First-principles data

crystal & space group & system & functional & result \\
\hline
alpha-silicon nitride & P31c, #159 & Er substitutional on Si ($\mathrm{Er_{Si}}$), on the 6c site with 4 N neighbours at a mean 1.74 Å & r2SCAN meta-GGA & distance from the Er atom to its nearest neighbour, N (charge +1) 2.15 Å; displacement of the Er atom from the lattice site (charge +1) 1.91 Å; distance from the Er atom to its nearest neighbour, N (charge 0) 2.17 Å; displacement of the Er atom from the lattice site (charge 0) 1.95 Å; distance from the Er atom to its nearest neighbour, N (charge -1) 2.07 Å; displacement of the Er atom from the lattice site (charge -1) 0.18 Å \\
monoclinic Al$_{7}$InN$_{8}$ & Cm, #8 & Er substitutional on Al ($\mathrm{Er_{Al}}$), an ordered alloy, on the 2a site with 4 N neighbours at a mean 1.91 Å & DD-RSH-CAM & distance from the Er atom to its nearest neighbour, N (charge +1) 2.16 Å; displacement of the Er atom from the lattice site (charge +1) 0.09 Å; distance from the Er atom to its nearest neighbour, N (charge 0) 2.16 Å; displacement of the Er atom from the lattice site (charge 0) 0.05 Å \\
wurtzite gallium nitride & - & Er substitutional on Ga ($\mathrm{Er_{Ga}}$) & r2SCAN meta-GGA & distance from the Er atom to its nearest neighbour, N (charge 0) 2.15 Å; displacement of the Er atom from the lattice site (charge 0) 0.03 Å \\
h-BN & P63/mmc & Er on B's site & HSE06 hybrid DFT & distance from the Er atom to its nearest neighbour, N (charge +1) 2.07 Å; displacement of the Er atom from the lattice site (charge +1) 1.25 Å; distance from the Er atom to its nearest neighbour, N (charge 0) 2.06 Å; displacement of the Er atom from the lattice site (charge 0) 1.07 Å; distance from the Er atom to its nearest neighbour, N (charge -1) 2.09 Å; displacement of the Er atom from the lattice site (charge -1) 1.08 Å \\